DFT results

r2SCAN+rVV10 run on a-In2O3–SiO2 (72.4 mol% In2O3, 27.6 mol% SiO2) (remark: a learned potential made the glass; this method failed its lab check; its conductivities tend to be low) finished: Allen-Feldman thermal conductivity at 300 K = 0.715 W/(m K), thermal diffusivity at 300 K = 0.297 mm²/s